DFT results

* Sn<sub>2</sub>SiGeSe<sub>8</sub> in Imm2, orthorhombic: PBEsol calculated E<sub>gap</sub> 0.00 eV